Simulation summary

Y$_3$HfAl$_8$ (P3m1) was studied in r²SCAN, where its heat of formation equals -0.54 eV per atom.